[HSE06] BiSeCl (Pnma): computed band gap = 2.03 eV